vdW-DF-cx gives SnWO5 (I4mm) a calculated lowest direct bandgap of 1.929 eV.
r²SCAN predicts that Cs₂RbAsBr₆ (Fm3̄m) (+1.5% isotropic strain within the (001) plane) has a calculated lowest direct bandgap of 3.172 eV.
HSE06@PBE predicts that an ultrathin sheet of PbSn$_3$O$_4$ (-1.2% uniaxial strain along a shortest lattice vector) has a calculated lowest direct bandgap of 3.623 eV.
GW (G0W0 from PBE) predicts that cubic perovskite RbPbCl$_3$ (Pm-3m, #221) has a calculated lowest direct bandgap of 3.382 eV.